DFT results

| compound | system | theory | remark | result |
|---|---|---|---|---|
| gaseous SiCl3(NMe2) | name: trichloro(dimethylamino)silane | CCSD(T)//ωB97X-D3(BJ) | not checked against measurements | vertical ionisation energy (VIE) 9.30 eV; IE_ad 8.65 eV; adiabatic electron affinity EA_ad 0.12 eV; anion VDE 2.32 eV |
| gaseous Ir(dmae)2 | name: bis(2-dimethylaminoethoxo)iridium | r2SCAN-D4//ωB97X-D3(BJ) | not checked against measurements | vertical ionisation energy (VIE) 5.71 eV; IE_ad 5.53 eV |
| gaseous Sn(O)Me2 | name: dimethyloxotin | ωB97M-V//ωB97X-D3(BJ) | not checked against measurements | vertical ionisation energy (VIE) 8.50 eV; adiabatic electron affinity EA_ad 1.24 eV |
| gaseous Se(OH) | name: hydroxoselenium | PBE0-D3(BJ)//ωB97X-D3(BJ) | not checked against measurements | vertical ionisation energy (VIE) 9.23 eV; IE_ad 9.10 eV; vertical electron affinity 1.49 eV; adiabatic electron affinity EA_ad 1.67 eV; anion VDE 1.81 eV |
| gaseous SnMe3(NH2) | name: amidotrimethyltin | B2GP-PLYP-D3(BJ)//ωB97X-D3(BJ) | not checked against measurements | vertical ionisation energy (VIE) 8.85 eV; IE_ad 8.13 eV |
| gaseous MoO2H2 | name: dihydridodioxomolybdenum | ωB97M-V//ωB97X-D3(BJ) | not checked against measurements | vertical ionisation energy (VIE) 11.96 eV; adiabatic ionisation energy to the rearranged cation 8.46 eV; vertical electron affinity 1.88 eV; adiabatic electron affinity EA_ad 2.45 eV; anion VDE 2.94 eV |
| gaseous NO3 | name: the neutral radical of the nitrato ligand | CCSD(T)//ωB97X-D3(BJ) | not checked against measurements | vertical ionisation energy (VIE) 13.02 eV; adiabatic ionization potential (cation consists of loosely bound fragments) 11.28 eV; vertical electron affinity 3.65 eV; anion VDE 4.04 eV |
| gaseous Sn(CH2tBu)Cl3 | name: trichloro(neopentyl)tin | ωB97M-V//ωB97X-D3(BJ) | not checked against measurements | vertical ionisation energy (VIE) 10.47 eV; vertical electron affinity 0.17 eV; adiabatic electron affinity EA_ad 1.71 eV; anion VDE 3.26 eV |
| gaseous Si(nBu)F2 | name: butyldifluorosilicon | PBE0-D3(BJ)//ωB97X-D3(BJ) | not checked against measurements | vertical ionisation energy (VIE) 8.50 eV; IE_ad 6.97 eV; vertical electron affinity 0.81 eV; anion VDE 2.08 eV |
| gaseous Zr(GeH3)Cl3 | name: trichloro(germyl)zirconium | B2GP-PLYP-D3(BJ)//ωB97X-D3(BJ) | not checked against measurements | vertical ionisation energy (VIE) 9.51 eV; IE_ad 8.82 eV; vertical electron affinity 1.28 eV; adiabatic electron affinity EA_ad 1.74 eV; anion VDE 2.15 eV |
| gaseous ReI2 | name: rhenium diiodide | PBE0-D3(BJ)//ωB97X-D3(BJ) | not checked against measurements | vertical ionisation energy (VIE) 8.37 eV; IE_ad 8.33 eV; adiabatic electron affinity EA_ad 2.17 eV |
| gaseous Sn(NH2)4 | name: tetraamidotin | B2GP-PLYP-D3(BJ)//ωB97X-D3(BJ) | not checked against measurements | vertical ionisation energy (VIE) 9.10 eV; IE_ad 8.39 eV; adiabatic electron affinity EA_ad 0.03 eV; anion VDE 1.35 eV |